{"compound": "zinc-blende InP", "space_group": "F-43m", "system": "O on P's site, charge +1", "method": "r²SCAN", "distance of the oxygen atom from its nominal lattice position [Å]": 0.00}
{"compound": "beta-Si3N4", "space_group": "P63/m", "system": "O on N's site, 2c (on the threefold axis) N site, charge +1", "method": "r²SCAN", "distance of the oxygen atom from its nominal lattice position [Å]": 0.00}
{"compound": "GaAs", "system": "O_As, q = -1, O displaced from the lattice site after relaxation", "method": "r²SCAN", "distance of the oxygen atom from its nominal lattice position [Å]": 0.80}
{"compound": "4H-SiC", "space_group": "P63mc", "system": "O_C, 4H, hexagonal C site, charge state +2", "method": "r²SCAN", "distance of the oxygen atom from its nominal lattice position [Å]": 0.01}
{"compound": "cubic diamond (C)", "system": "O_C, -1 charge state with 1 unpaired e⁻", "method": "r²SCAN", "remark": "rough, as its spin state depends on the k-points", "distance of the oxygen atom from its nominal lattice position [Å]": 0.40}